1. rhombohedral AgY3Ca3Te8 (R-3m, #166): r2SCAN+rVV10 DOS-weighted average of E − E_VBM over occupied Te 5p states -2.94 eV
2. cubic GaAuPdMg (F-43m, #216): DFT-r2SCAN Re(ε) at 633 nm -7.3, imaginary dielectric function ε2(633 nm) 2.5
3. LiFeP2O7 (C2): r2SCAN+U Fe 3d electron count per atom (filled states) 5.6, DOS-weighted average of E − E_VBM over occupied Fe 3d states -5.66 eV, P 3p electron count per atom (filled states) 1.1, DOS-weighted average of E − E_VBM over occupied P 3p states -5.44 eV, O 2p electron count per atom (filled states) 5.1, DOS-weighted average of E − E_VBM over occupied O 2p states -2.95 eV
4. rhombohedral CoCdLa2O6 (R-3, #148): r2SCAN+U m*_DOS (electrons) 4.4 m0, CB effective density of states at 300 K 2.3e+20 cm⁻³, spacing of the two lowest conduction bands in the spin channel of the CBM 0.14 eV, effective mass of a hole (m*h) 3.5 m0, density of states effective mass of holes 11 m0, NV (300 K) 9.4e+20 cm⁻³
5. B2 AuSc: DFT-r2SCAN Im ε_inter at ħω = 3 eV 7.2, Im ε_inter at ħω = 5 eV 7.2
6. trigonal AgTlSeCl6 (P312, #149): r2SCAN+rVV10 energy offset between the first and second valence bands 0.20 eV
7. La2GaSi (Amm2): DFT-r2SCAN wavelength of the reflectance dip 610 nm, reflectivity at the dip wavelength 46 %
8. tetragonal ScAgRa2O4 (P4/mmm, #123): DFT-r2SCAN mean atoms-in-molecules (AIM) basin volume for Ag 28.1 Å3, mean atoms-in-molecules (AIM) basin volume for Ra 27.9 Å3, mean atoms-in-molecules (AIM) basin volume for Sc 8.3 Å3, mean atoms-in-molecules (AIM) basin volume for O 13.9 Å3
9. tetragonal ZnAu3Cu12 (P4/mmm, #123): DFT-r2SCAN mean atoms-in-molecules (AIM) basin volume for Cu 11.5 Å3, mean atoms-in-molecules (AIM) basin volume for Au 18.0 Å3, mean atoms-in-molecules (AIM) basin volume for Zn 11.8 Å3
10. Ta2Sn (I4/mmm): DFT-r2SCAN (remark: metallic, and in good metals electrons carry most of the heat) Wiedemann–Franz estimate of κe at T = 300 K 38 W/(m K), Pugh's ratio B/G 1.93, longitudinal sound velocity vL 4.63 km s⁻¹, shear wave velocity 2.56 km s⁻¹, mean sound speed 2.85 km s⁻¹, θD 318 K, lower limit of lattice thermal conductivity 0.76 W/(m K)
11. rhombohedral Ag4EuSb2 (R-3m, #166): DFT-r2SCAN mean imaginary part of the interband dielectric function from 800 to 2500 nm 9.5
12. tetragonal BiCu2Sc2 (P4/mbm, #127): DFT-r2SCAN E_f -0.38 eV per atom